Relaxed structures from a DFT study of the aqueous equilibrium [Cd(H2O)7]²⁺ + Br⁻ ⇌ [CdBr(H2O)5]⁺ + 2 H2O

They can include metastable forms and fragments. Learned potentials proposed many of the starting structures.

A dissolved species (1 Br, 1 Cd, 10 H and 5 O atoms, charge +1, singlet), relaxed in B3LYP-D4 in a continuum of water:
17
pbc="F F F"
Cd -0.266 -0.366 0.267
Br -1.836 -2.142 1.377
O -0.128 1.174 2.082
O 1.073 1.287 -0.786
O 0.196 -1.565 -1.75
O -1.927 0.964 -0.825
O 1.881 -1.093 1.012
H 0.175 2.047 1.782
H -0.988 1.338 2.503
H 0.841 1.406 -1.721
H 2.012 1.038 -0.79
H 0.04 -1.016 -2.536
H -0.38 -2.338 -1.867
H -1.909 1.88 -0.504
H -2.832 0.657 -0.648
H 1.851 -1.429 1.923
H 2.196 -1.844 0.482

A dissolved species (1 Br, 1 Cd, 8 H and 4 O atoms, charge +1, singlet), relaxed in B3LYP-D4 in a continuum of water:
14
pbc="F F F"
Cd 0.493 0.286 -0.435
Br 2.199 1.432 -1.976
O 1.055 -1.541 0.868
O -1.718 0.967 -0.324
O -0.466 -1.433 -1.749
O 0.793 1.479 1.586
H 0.785 2.441 1.449
H -2.334 0.218 -0.261
H 0.322 -2.172 0.962
H -0.812 -1.099 -2.594
H 1.301 -1.298 1.776
H -1.897 1.512 0.461
H 0.193 -2.102 -1.996
H 0.087 1.311 2.232

A dissolved species (1 Br, 1 Cd, 6 H and 3 O atoms, charge +1, singlet), relaxed in B3LYP-D4 in a continuum of water:
11
pbc="F F F"
Cd 0.857 0.134 -0.11
Br 3.348 0.57 -0.092
O -0.445 0.99 1.559
O -0.034 -1.959 -0.193
O -0.39 0.91 -1.857
H -1.374 0.707 1.505
H -0.148 0.729 2.447
H 0.598 -2.655 0.055
H -0.784 -2.065 0.419
H -1.344 0.773 -1.733
H -0.284 1.866 -2

A dissolved species (1 Br, 1 Cd, 10 H and 5 O atoms, charge +1, singlet), relaxed in B3LYP-D4 in a continuum of water:
17
pbc="F F F"
Cd 0.181 -0.479 -0.339
Br 1.127 -2.685 -1.386
O -0.637 1.525 0.647
O 1.292 -0.536 1.782
O -1.19 0.254 -2.152
O 1.808 1.045 -1.183
O -1.782 -1.423 0.64
H -2.134 0.146 -1.95
H 1.662 -1.411 1.981
H -1.557 1.705 0.393
H 1.89 1.828 -0.615
H -1.999 -1.012 1.492
H 2.056 0.065 1.794
H -1.692 -2.37 0.835
H 2.702 0.668 -1.222
H -0.648 1.477 1.616
H -1.081 1.202 -2.332

A dissolved species (1 Br, 1 Cd, 6 H and 3 O atoms, charge +1, singlet), relaxed in B3LYP-D4 in a continuum of water:
11
pbc="F F F"
Cd 0.789 0.145 0.023
Br 3.273 0.57 0.211
O -0.707 0.992 1.518
O -0.228 -1.896 0.031
O -0.324 0.788 -1.862
H -1.336 0.32 1.832
H -0.292 1.352 2.321
H -0.12 -2.374 -0.809
H 0.135 -2.489 0.711
H -1.252 1.02 -1.688
H 0.063 1.572 -2.288

A dissolved species (1 Br, 1 Cd, 6 H and 3 O atoms, charge +1, singlet), relaxed in B3LYP-D4 in a continuum of water:
11
pbc="F F F"
Cd 0.859 0.136 -0.117
Br 3.351 0.557 -0.084
O -0.467 0.982 1.537
O -0.063 -1.943 -0.221
O -0.396 0.907 -1.86
H -1.297 0.488 1.651
H -0.039 0.972 2.41
H 0.557 -2.648 0.033
H -0.822 -2.041 0.379
H -1.344 0.717 -1.758
H -0.339 1.872 -1.97

A dissolved species with 12 outer waters (1 Br, 1 Cd, 34 H and 17 O atoms, charge +1, singlet), relaxed in B3LYP-D4 in a continuum of water:
53
pbc="F F F"
Cd -0.395 -0.874 0.134
Br -1.965 -2.435 1.671
O 0.415 0.415 1.9
O 0.545 0.656 -1.433
O -0.668 -2.308 -1.756
O -2.259 0.611 -0.339
O 1.732 -1.929 0.359
H 1.275 0.859 1.674
H -0.214 1.146 2.129
H 0.184 0.407 -2.317
H 1.52 0.501 -1.452
H -0.589 -1.732 -2.551
H -1.617 -2.599 -1.748
H -1.86 1.505 -0.399
H -2.836 0.64 0.461
H 1.915 -1.987 1.332
H 1.659 -2.846 -0.004
O -1.356 2.448 2.305
H -1.239 2.761 1.387
H -2.175 1.912 2.289
O 2.788 1.59 1.3
H 2.489 2.511 1.101
H 3.018 1.168 0.443
O 1.626 4.026 0.855
H 2.061 4.643 0.247
H 0.819 3.723 0.38
O -0.589 2.91 -0.459
H -0.072 2.186 -0.897
H -0.872 3.505 -1.169
O 4.035 0.188 3.314
H 3.679 0.778 2.609
H 4.914 -0.075 3.002
O -3.476 0.562 2.103
H -4.431 0.604 2.269
H -3.213 -0.365 2.279
O -3.348 -0.238 -2.662
H -3.054 0.175 -1.811
H -4.098 0.29 -2.975
O 1.122 -4.226 -0.954
H 1.735 -4.517 -1.646
H 0.469 -3.643 -1.407
O -3.339 -2.802 -1.568
H -3.367 -2.672 -0.603
H -3.539 -1.917 -1.951
O 1.958 -1.654 3.053
H 2.766 -1.106 3.197
H 1.258 -0.983 2.921
O 3.114 0.003 -0.932
H 3.864 -0.252 -1.491
H 2.779 -0.823 -0.5
O -0.781 -0.294 -3.626
H -1.754 -0.195 -3.481
H -0.632 -0.248 -4.582

A dissolved species with 12 outer waters (1 Br, 1 Cd, 36 H and 18 O atoms, charge +1, singlet), relaxed in B3LYP-D4 in a continuum of water:
56
pbc="F F F"
Cd -0.498 0.377 0.363
Br -1.352 -0.794 2.61
O 0.614 2.19 1.765
O 0.278 1.316 -1.613
O 0.069 -1.743 -0.935
O -1.972 2.357 0.463
O 1.931 -0.241 0.828
H 1.177 2.79 1.219
H 1.206 1.745 2.402
H -0.011 2.265 -1.632
H 1.27 1.355 -1.55
H -0.367 -1.643 -1.801
H -0.387 -2.482 -0.46
H -2.006 2.73 1.374
H -2.905 2.206 0.181
H 2.087 -0.203 1.796
H 2.268 -1.1 0.503
O -2.565 -0.27 -0.924
H -2.909 -1.176 -0.715
H -2.22 -0.333 -1.843
O -3.548 -2.748 -0.341
H -3.788 -3.234 -1.144
H -2.734 -3.192 -0.001
O -1.148 -3.547 0.685
H -1.124 -2.993 1.49
H -0.762 -4.425 0.926
O 2.701 -2.295 -0.911
H 1.722 -2.206 -1.048
H 2.876 -3.244 -0.83
O -1.03 -0.458 -3.202
H -0.479 0.281 -2.852
H -1.154 -0.296 -4.148
O 4.148 -0.58 -2.507
H 3.646 -1.274 -2.015
H 3.857 -0.663 -3.428
O -4.447 1.614 -0.487
H -3.877 0.857 -0.775
H -4.694 2.076 -1.302
O 1.764 0.299 3.512
H 0.919 -0.148 3.709
H 2.314 0.202 4.305
O -1.498 3.405 2.973
H -1.805 2.852 3.707
H -0.639 3.004 2.69
O -0.48 3.902 -1.258
H -1.08 3.505 -0.584
H 0.361 4.064 -0.781
O 2.921 1.432 -1.074
H 2.703 0.872 -0.29
H 3.432 0.832 -1.668
O 2.028 3.788 0.029
H 2.683 4.436 0.328
H 2.528 3.093 -0.455
O -0.065 -6 1.227
H -0.675 -6.597 1.688
H 0.716 -5.96 1.801
